Calculated properties

amorphous InGaZnO4 generated with a cooling rate of 270 K/ps, O atom (bonded to 1 In, 1 Ga and 1 Zn; 3.74 Å from the defect) at interstitial H (charge -1; as a hydroxyl; nearest metals Zn at 2.3 Å, In at 2.5 Å, In at 2.6 Å, In at 2.7 Å and In at 2.9 Å)
functional: r2SCAN meta-GGA
remark: such values missed their lab check; a learned potential made the glass; metals trap two of the electrons, and in HSE06 such forms are almost never as stable as charge +1
oxygen-17 quadrupolar coupling C_Q: 4.97 MHz
asymmetry ηQ of the quadrupole coupling tensor: 0.57